formula  symmetry  method  volume [Å³ per atom]
rhombohedral ordered Mg0.5Cd0.5Te  R3m  PBEsol  34